We ran PBEsol ΔSCF on r2SCAN+rVV10 geometries on a Mo atom (bonded to 6 C) of intact adsorbed Mo(CO)6 on hydroxylated wurtzite ZnO(0001) (5.6 bridging OH/nm²) (surface coverage 0.92 nm⁻²) (remark: not checked against measurements; the slab has an unscreened polarization field; a bond of the surface opens; less sure for a transition metal in a compound) and found that its core-level Mo 3d5/2 binding-energy shift relative to Mo bonded to 6 C in gaseous hexacarbonylmolybdenum is -3.80 eV.
When a Mo atom (bonded to 6 C) of intact adsorbed Mo(CO)6 on bare Pt(111) (coverage 0.94 per nm²) is calculated with r2SCAN ΔSCF on r2SCAN+rVV10 geometries (remark: not checked against measurements; at best metastable, as a reacted form is lower; less sure for a transition metal in a compound), the Mo 3d5/2 core-level shift vs. Mo bonded to 6 C in gaseous molybdenum hexacarbonyl (adsorbate-free surface work function added) is -1.22 eV, the initial-state part of the Mo 3d5/2 shift (relative to Mo bonded to 6 C in gaseous hexacarbonylmolybdenum, after adding the adsorbate-free surface's work function) is 1.32 eV and the final-state (screening) part of the Mo 3d5/2 shift (relative to Mo bonded to 6 C in gaseous hexacarbonylmolybdenum, after adding the adsorbate-free surface's work function) is -2.54 eV.